First-principles data

GaZn2O2N (Cmc21, #36), oxygen-on-nitrogen antisite defect by r²SCAN with HSE06 band edges => E(+/0) - E_VBM 2.61 eV, E_CBM - E(+/0) 0.03 eV
ordered Mg0.5Cd0.25Zn0.25S (I-42m, #121) by r²SCAN with HSE06 band edges => p-type Fermi-level pinning energy relative to the valence band maximum 0.24 eV, n-type pinning energy below the conduction band minimum -0.18 eV
FeVO4 (iron vanadate) (Cmcm, #63), (001) face, terminated by half a plane of Fe, with O beneath, from the bulk band edges by r²SCAN+U => IP 7.46 eV
MgGeAs2 (magnesium germanium arsenide) (I-42d, #122), germanium-on-arsenic antisite defect by DFT-HSE06 => E(+/0) - E_VBM 0.03 eV, E_CBM - E(+/0) 1.50 eV, E(0/-) - E_VBM 0.69 eV, E_CBM - E(0/-) 0.83 eV
ordered Hg0.75Cd0.25S (I-42m, #121), sulfur-on-cadmium antisite defect by DFT-HSE06 (remark: further charges may be stable) => E(4+/3+) - E_VBM 0.01 eV, E_CBM - E(4+/3+) 0.81 eV, E(3+/2+) - E_VBM 0.19 eV, E_CBM - E(3+/2+) 0.63 eV, E(2+/+) - E_VBM 0.23 eV, E_CBM - E(2+/+) 0.59 eV
Ag2Mo2O7 (silver dimolybdate) (P-1, #2), (001) face, Ag-terminated, with O beneath by DFT-r2SCAN => displacement of surface silver atoms away from the middle of the slab -0.25 Å
anglesite (lead sulfate) (Pnma, #62), (001) face, terminated by 2 O, with S beneath, from the bulk band edges by DFT-r2SCAN => electron affinity 2.76 eV
C (carbon) (Fd-3m, #227), substitutional gold atom by DD-RSH-CAM => E(-/2-) - E_VBM 4.82 eV, E_CBM - E(-/2-) 0.75 eV